Simulation summary

Compound & System & Theory & Remark & Result \\
\hline
bond-breaking step MoCl$_{5}$* → MoCl$_{4}$* + Cl* on boron-precovered molybdenum (321), 16.2 B nm⁻² & surface cell area 1.11 nm² & harmonic transition-state theory on rev-vdW-DF2 & this method missed its lab check on clean surfaces' barriers; the search may have missed a lower arrangement of the layer; may be too fast, as any rise to the separated fragments isn't counted & log10 γ at 300 °C, γ = reaction probability per gas-surface collision 0.0 \\
the reaction chd* → cyclo[CH2CHCHCHCHCH]* + H* on Ru(0001) precovered with 1.3 dmbd per nm² & 1.59 nm² cell, chd: 1,3-cyclohexadiene, dmbd: 2,3-dimethylbutadiene & harmonic transition-state theory on r2SCAN+rVV10//rev-vdW-DF2 & the same calculation in rev-vdW-DF2 missed its lab check on clean surfaces' barriers; any barrier to entering the layer is left out; may be too fast, as any rise to the separated fragments isn't counted & log10 of the probability of reaction per impinging gas molecule at 300 °C, provided the layer does not block it 0.0 \\